Calculated properties

| crystal | case | theory | remark | result |
|---|---|---|---|---|
| BN(C(CH3)(NCH3))(CH3)* + H* formation from BHN(C(CH3)(NCH3))(CH3)* on a (111)-oriented Ni surface | - | rev-vdW-DF2 | this method missed its lab check | forward barrier Ea,fwd, referenced to the adsorbed reactant 0.08 eV |
| loss of one H atom from adsorbed CH3C(O)CHC(CH2)O to the Rh(111) surface, leaving CH2C(O)CHC(CH2)O* and H* | - | r2SCAN+rVV10//rev-vdW-DF2 | the same calculation in rev-vdW-DF2 missed its lab check; the slab's lower magnetic state isn't used | forward barrier Ea,fwd, referenced to the adsorbed reactant 0.20 eV |
| loss of one Cl atom from adsorbed Al(CH3)2Cl to the Mo(110) surface, leaving Al(CH3)2* and Cl* | - | RPBE//rev-vdW-DF2 | it probably has a faster way to split | forward barrier Ea,fwd, referenced to the adsorbed reactant 0.02 eV; ETS relative to the gas-phase reactant -0.78 eV |
| reaction Mo(HN(CH3)2)(N(CH3)2)2(NH)* → Mo(N(CH3)2)2(NH)* + HN(CH3)2* on Mo/N-terminated β-Mo2N(001) | - | optB88-vdW//rev-vdW-DF2 | the same calculation in rev-vdW-DF2 missed its lab check; the barrier may be too low, as DFT didn't follow the whole path | forward barrier Ea,fwd, referenced to the adsorbed reactant 0.84 eV |
| decomposition CHCHCHCHCH* → CHCHCCHCH* + H* over Si-terminated PtSi(011), indexed with b < a < c | - | optB88-vdW//rev-vdW-DF2 | the same calculation in rev-vdW-DF2 missed its lab check | forward barrier Ea,fwd, referenced to the adsorbed reactant 0.93 eV |
| elementary step cyclo[C(CH2CH3)CH2CH2CH2CH2]* → cyclo[C(CH2CH3)CH2CH2CH2CH]* + H* on the Ru(10-15) surface | - | RPBE//rev-vdW-DF2 | - | forward barrier Ea,fwd, referenced to the adsorbed reactant 0.08 eV |
| CH3CH(CH2)CH3* → CH3C(CH2)CH3* + H* on Al/Ir-terminated IrAl(110) | - | r2SCAN+rVV10//rev-vdW-DF2 | the same calculation in rev-vdW-DF2 missed its lab check | forward barrier Ea,fwd, referenced to the adsorbed reactant 0.48 eV |
| the reaction SiH2N(C(CH3)(NCH3))(CH3)* → Me-amd* + SiH2* on Ni/Si-terminated NiSi(111) | Me-amd: N,N'-dimethylacetamidinate | r2SCAN+rVV10//rev-vdW-DF2 | the same calculation in rev-vdW-DF2 missed its lab check | forward barrier Ea,fwd, referenced to the adsorbed reactant 0.98 eV |
| the reaction Al(C2H5)3* → Al(C2H5)2* + C2H5* on Al-terminated RuAl(100) | - | RPBE//rev-vdW-DF2 | - | forward barrier Ea,fwd, referenced to the adsorbed reactant 0.70 eV; ETS relative to the gas-phase reactant 0.40 eV |
| Ti(NH2)Br* → Ti(HBr)(NH)* on N/Ti-terminated TiN(100) | - | rev-vdW-DF2 | this method missed its lab check | forward barrier Ea,fwd, referenced to the adsorbed reactant 3.17 eV |
| SiBr2I* dissociation to SiBrI* + Br* over the hexagonal MoSi2(10-11) surface with Si termination | - | r2SCAN+rVV10//rev-vdW-DF2 | the same calculation in rev-vdW-DF2 missed its lab check; the surface itself rearranges | forward barrier Ea,fwd, referenced to the adsorbed reactant 0.38 eV |
| elementary step CoH(PF3)2* → CoH(PF3)* + PF3* on CoSi(100) with mixed Co/Si termination | - | rev-vdW-DF2 | this method missed its lab check | forward barrier Ea,fwd, referenced to the adsorbed reactant 0.81 eV |
| the reaction SiBrI2* → SiI2* + Br* on Si-terminated NbSi2(10-12) | - | optB88-vdW//rev-vdW-DF2 | the same calculation in rev-vdW-DF2 missed its lab check | forward barrier Ea,fwd, referenced to the adsorbed reactant 0.30 eV |
| the reaction cyclo[C(C)CCHCHCH]* → cyclo[CCCHCHCH]* + C* on Al/Ni-terminated NiAl(110) | - | rev-vdW-DF2 | this method missed its lab check | forward barrier Ea,fwd, referenced to the adsorbed reactant 0.94 eV |
| CHCHCCHCH(a) → CHCHCCHC(a) + H(a) step on the C49-TiSi2(021) slab terminated by Si (bulk cell with a < c < b) | - | rev-vdW-DF2 | this method missed its lab check | forward barrier Ea,fwd, referenced to the adsorbed reactant 0.70 eV |
| the reaction Al(C2H5)2(acac)* → Al(C2H5)(acac)* + C2H5* on Al-terminated θ-CuAl2(001) | acac: acetylacetonate | rev-vdW-DF2 | this method missed its lab check | forward barrier Ea,fwd, referenced to the adsorbed reactant 0.69 eV; ETS relative to the gas-phase reactant -1.32 eV |
| loss of one H atom from adsorbed Si2H6 to the Cu(111) surface, leaving SiH3SiH2* and H* | - | rev-vdW-DF2 | this method missed its lab check; an adsorbate has partly split; it probably has a faster way to split | forward barrier Ea,fwd, referenced to the adsorbed reactant 0.13 eV |
| splitting of adsorbed Al(CH3CH(CH2)CH3)3Cl into surface-bound Al(CH3CH(CH2)CH3)3 and one chlorine adatom on the aluminum-terminated (110) face of Al3Ti | - | rev-vdW-DF2 | this method missed its lab check; only an estimate, as no saddle converged | forward barrier Ea,fwd, referenced to the adsorbed reactant 0.50 eV |
| the reaction AlH(CH3)* → AlH* + CH3* on Al-terminated Al3Ta(110) | - | optB88-vdW//rev-vdW-DF2 | the same calculation in rev-vdW-DF2 missed its lab check | forward barrier Ea,fwd, referenced to the adsorbed reactant 0.80 eV |
| Ta(NH2)Cl5(ads) → Ta(NH)Cl5(ads) + H(ads) on ε-TaN(10-11) (N termination) | - | r2SCAN+rVV10//rev-vdW-DF2 | the same calculation in rev-vdW-DF2 missed its lab check | forward barrier Ea,fwd, referenced to the adsorbed reactant 0.47 eV |
| the reaction CHNH* → HCN* + H* on Al-terminated γ-TiAl(110) | - | RPBE//rev-vdW-DF2 | - | forward barrier Ea,fwd, referenced to the adsorbed reactant 0.50 eV |
| the reaction CH2NH* → CHNH* + H* on Si-terminated MnP-type RhSi(011) (axes b < a < c) | - | r2SCAN+rVV10//rev-vdW-DF2 | the same calculation in rev-vdW-DF2 missed its lab check | forward barrier Ea,fwd, referenced to the adsorbed reactant 0.69 eV; ETS relative to the gas-phase reactant -0.99 eV |
| HBr* → Br* + H* on Si-terminated Mo3Si(110) | - | RPBE//rev-vdW-DF2 | - | forward barrier Ea,fwd, referenced to the adsorbed reactant 0.07 eV; ETS relative to the gas-phase reactant 0.16 eV |
| the reaction CHOH* → COH* + H* on Si-terminated CoSi2(111) | - | r2SCAN+rVV10//rev-vdW-DF2 | the same calculation in rev-vdW-DF2 missed its lab check | forward barrier Ea,fwd, referenced to the adsorbed reactant 1.16 eV |